First-principles data

| Crystal | Symmetry | Case | Method | Remark | Substitution energy E_sub [eV] |
|---|---|---|---|---|---|
| AsSBr | No. 11 | Zn substitutional on As (Zn(As)), site fraction 1/8 | HSE06+D3(BJ) | doubtful: it includes the strain energy of another functional's geometry | -0.7 |